With DFT-LDA, we obtain for substitutional In on the Sn site in Cd2HfSnO6 [R3] (1 out of 4) (remark: doubtful) a total magnetization of the cell of 0.306 μB and a largest local magnetic moment (spin contribution) of 0.020 μB. Calculations on substitutional Se on the P site (next to 1 Al and 3 In) in InAl3P2As2 [P3m1] (1 out of 18) with DFT (PBEsol) (remark: doubtful) yield a total magnetization of the cell of 0.372 μB and a largest local magnetic moment (spin contribution) of 0.006 μB. With DFT-LDA, we obtain for a neutral Sn-site vacancy in Li2CoSnS4 [Pc] (cell size N_atoms = 32) a total magnetization of the cell of 15.9 μB and a largest local magnetic moment (spin contribution) of 2.456 μB. Calculations on substitutional Fe on the W site in alpha-tungstia [P4/nmm] (25% Fe-doped) with r2SCAN meta-GGA yield a total magnetization of the cell of 4 μB and a largest local magnetic moment (spin contribution) of 1.967 μB. Calculations on substitutional Cl on the O site in MoOBr4 [I4] (1 out of 5) with r2SCAN+rVV10 yield a total magnetization of the cell of 1 μB and a largest local magnetic moment (spin contribution) of 0.322 μB. Calculations on a neutral Pb antisite on the In site in a sheet of In2PbF4 (cell size N_atoms = 28) with r2SCAN+rVV10 (remark: doubtful) yield a total magnetization of the cell of 0.333 μB and a largest local magnetic moment (spin contribution) of 0.040 μB. With rVV10, we obtain for Sn substituting for Sb in SbSeCl [R-3m] (1 in 8) (remark: doubtful: the moment doesn't fit the electron count, so bands are partly filled on this k-mesh) a total magnetization of the cell of 0.556 μB and a largest local magnetic moment (spin contribution) of 0.105 μB. With TASK, we obtain for substitutional Hf on the Ba site in B1 baria (1 out of 16) (remark: doubtful) a total magnetization of the cell of 0.446 μB and a largest local magnetic moment (spin contribution) of 0.011 μB. With MS2, we obtain for substitutional H on the O site (site 3 of 3) in beta-selenious anhydride [Pmc21] (1 out of 16) a total magnetization of the cell of 1 μB and a largest local magnetic moment (spin contribution) of 0.345 μB. With HSE06 hybrid DFT, we obtain for a neutral I-site vacancy in Cd4AsSe2I [I-42m] (cell size N_atoms = 32) (remark: doubtful) a total magnetization of the cell of 0.250 μB and a largest local magnetic moment (spin contribution) of 0.009 μB. With r2SCAN meta-GGA, we obtain for substitutional B on the Zn site (site 1 of 6) in AgZn3GaS5 [P1] (1 out of 12) a total magnetization of the cell of 1 μB and a largest local magnetic moment (spin contribution) of 0.235 μB. With BEEF-vdW, we obtain for a neutral Ca antisite on the In site in double perovskite Ca2OsInO6 (cell size N_atoms = 40) (remark: not the ground state) a total magnetization of the cell of 11 μB and a largest local magnetic moment (spin contribution) of 1.958 μB. Calculations on substitutional Sn on the Nb site in KNaLaNbO5 [P4/nmm] (1 out of 4) with AM05 yield a total magnetization of the cell of 1 μB and a largest local magnetic moment (spin contribution) of 0.088 μB. With r2SCAN meta-GGA, we obtain for a neutral Br-site vacancy (site 6 of 6) in CsLi2YBr6 [P1] (cell size N_atoms = 30) a total magnetization of the cell of 1 μB and a largest local magnetic moment (spin contribution) of 0.171 μB. Calculations on a neutral Cl vacancy (site 2 of 2) in RbYIn2Cl6 [R3] (30-atom cell) with TASK yield a total magnetization of the cell of 1 μB and a largest local magnetic moment (spin contribution) of 0.263 μB. Calculations on a neutral Ge antisite on the As site in Fr2GeAs2 [C2/c] (cell size N_atoms = 30) with DFT (PBEsol) yield a total magnetization of the cell of 1 μB and a largest local magnetic moment (spin contribution) of 0.242 μB. Calculations on substitutional Bi on the Hf site in CaLa2HfO6 [R3] (1 out of 4) with TASK yield a total magnetization of the cell of 1 μB and a largest local magnetic moment (spin contribution) of 0.188 μB. Calculations on substitutional P on the Po site in Ba2CdPoO6 [Fm-3m] (1 out of 4) with r2SCAN+rVV10 yield a total magnetization of the cell of 1.074 μB and a largest local magnetic moment (spin contribution) of 0.167 μB. With HSE06 hybrid DFT, we obtain for a neutral In-on-As antisite (site 1 of 4) in InGa6As7 [I-4m2] (28-atom cell) (remark: doubtful) a total magnetization of the cell of 0.000 μB. With optB88-vdW, we obtain for S substituting for P (site 2 of 5) in In6AlP5Sb2 [R3m] (20% S) (remark: doubtful) a total magnetization of the cell of 0.074 μB and a largest local magnetic moment (spin contribution) of 0.015 μB. With DFT (PBEsol), we obtain for substitutional Zr on the Zn site in kesterite Cu2ZnGeTe4 (1 out of 4) (remark: doubtful) a total magnetization of the cell of 0.370 μB and a largest local magnetic moment (spin contribution) of 0.161 μB. Calculations on a neutral K-site vacancy in K2TeBr4I2 [I4/m] (cell size N_atoms = 36) with r2SCAN meta-GGA (remark: doubtful: the moment doesn't fit the electron count, so bands are partly filled on this k-mesh) yield a total magnetization of the cell of 0.750 μB and a largest local magnetic moment (spin contribution) of 0.030 μB. Calculations on substitutional S on the O site (site 2 of 2) in SrNi4O8 [R-3m] (1 out of 16) with HSE06 hybrid DFT (remark: doubtful: the cells may differ in a second way, such as a distortion that only some of them made, so their differences needn't come from the stated change) yield a total magnetization of the cell of 4 μB and a largest local magnetic moment (spin contribution) of 1.719 μB. With MGGAC, we obtain for substitutional Mn on the vanadium site (10-fold site) in SrV3O7 [Pmmn] (1 out of 12) (remark: doubtful: the run may have ended in a false, metastable or unconverged electronic or spin state) a total magnetization of the cell of 12.04 μB and a largest local magnetic moment (spin contribution) of 1.055 μB. Calculations on a neutral As self-interstitial in ordered In0.75Al0.25As [R3m] (cell size N_atoms = 48) with r2SCAN meta-GGA (remark: doubtful) yield a total magnetization of the cell of 0.333 μB and a largest local magnetic moment (spin contribution) of 0.061 μB. With r2SCAN+D3(BJ)-ATM, we obtain for a neutral P vacancy (next to 1 Al and 3 Ga) in Ga5AlN4P2 [R3] (24-atom cell) (remark: doubtful) a total magnetization of the cell of 0.440 μB and a largest local magnetic moment (spin contribution) of 0.036 μB. With MGGAC, we obtain for a neutral N self-interstitial in HgZnC4N4Se4 [P1] (cell size N_atoms = 28) a total magnetization of the cell of 1 μB and a largest local magnetic moment (spin contribution) of 0.400 μB. Calculations on substitutional Cd on the Cu site in stannite-type copper cobalt germanium sulfide (1 out of 8) with WC (remark: not the ground state) yield a total magnetization of the cell of 10.98 μB and a largest local magnetic moment (spin contribution) of 1.949 μB. Calculations on substitutional Au on the Zn site (site 2 of 2) in wurtzite-derived Zn3WN4 (1 out of 12) with r2SCAN meta-GGA yield a total magnetization of the cell of 1 μB and a largest local magnetic moment (spin contribution) of 0.242 μB. With WC, we obtain for a neutral Re-site vacancy in Sr2CoReO6 [P21/c] (cell size N_atoms = 40) (remark: not the ground state) a total magnetization of the cell of 11.07 μB and a largest local magnetic moment (spin contribution) of 2.640 μB. With HSE06 hybrid DFT, we obtain for a neutral Cd-site vacancy (site 1 of 3) in ordered Mg0.25Cd0.75Te [Pm] (cell size N_atoms = 32) (remark: doubtful) a total magnetization of the cell of 2 μB. Calculations on I substituting for S (site 3 of 5) in a sheet of Mo3S5Te (1 in 15) with HSE06 hybrid DFT yield a total magnetization of the cell of 1 μB and a largest local magnetic moment (spin contribution) of 0.621 μB.